hydroxylated (001) face of monoclinic-phase HfO₂ bearing 7.6 bridging OH groups per square nanometer, B atom (bonded to 3 F, and to O of the surface) of intact adsorbed BF3, surface coverage 0.95 nm⁻² / HSE06 ΔSCF on r²SCAN+rVV10 geometries (remark: not checked against measurements) / shift in B 1s core ionisation energy relative to boron attached to 3 F in BF₃ gas -3.66 eV
wurtzite BeO (P6₃mc), B–vacancy defect pair (BBe–VBe), charge -1, atom: B with 4 O at 1.42 to 1.55 Å, part of the defect / PBEsol ΔSCF on r²SCAN geometries (remark: such values missed their lab check, which had only other elements) / B 1s XPS chemical shift vs. B on the Be site (q = +1) -1.49 eV
zinc-blende BN, C–Mg defect pair (CN–MgB), charge 0, atom: B with 1 C at 1.55 Å and 3 N at 1.56 to 1.60 Å, 1.5 Å from the defect / r²SCAN ΔSCF (remark: such values missed their lab check, which had only other elements) / B 1s core-level shift (CLS) referenced to the ideal bulk crystal -0.46 eV / B 1s BE shift due to initial-state effects, relative to the perfect lattice -0.22 eV / core-hole screening component of the boron 1s XPS chemical shift vs. the defect-free crystal -0.24 eV
bare hexagonal La₂O₃(0001) surface, B atom (in B2H6; bonded to 4 H, and to La of the surface) of reacted B2H6 (rearranged), surface coverage 0.83 nm⁻² / PBEsol ΔSCF on r²SCAN+rVV10 geometries (remark: not checked against measurements; other products may be lower; a little less sure, as it converged slowly) / ΔE_B(B 1s) relative to B coordinated by 4 H and one B in B₂H₆ gas -3.92 eV
amorphous Si₂N₂O terminated with 1.7 NH₂, 3.4 OH and 3.4 NH per nm², B atom (bonded to 3 Cl, and to O of the surface) of intact adsorbed BCl3, surface coverage 0.85 nm⁻² / HSE06 ΔSCF on r²SCAN+rVV10 geometries (remark: not checked against measurements; one small patch, and a learned potential made the glass; the surface is metastable, as it has a lower form; a bond of the surface opens) / shift in B 1s core ionisation energy relative to boron attached to 3 Cl in BCl₃ gas -2.88 eV
hafnon (HfO₄Si), B–H defect pair (B_Si–Hᵢ), charge 0, atom: B with 3 O at 1.39 to 1.41 Å, part of the defect / HSE06 ΔSCF on r²SCAN geometries (remark: such values missed their lab check, which had only other elements) / B 1s XPS chemical shift vs. B on the Si site (q = -1) 0.52 eV